{"compound": "ceria (CeO2)", "system": "Er-on-Ce substitution", "method": "r²SCAN", "closest erbium–oxygen distance, charge state +2 [Å]": 2.18, "off-center distance of the Er dopant, charge state +2 [Å]": 0.36}
{"compound": "wurtzite GaN", "space_group": "P6_3mc, #186", "system": "B-on-Ga substitution next to a Mn-on-Ga substitution, charge -1, spin 5/2, about C1 symmetry, nucleus: Mn with 4 N at 2.07 to 2.12 Å, part of the defect and with the most spin", "method": "PBEsol on HSE06 geometries", "local spin population from Voronoi analysis [electrons]": 4.353}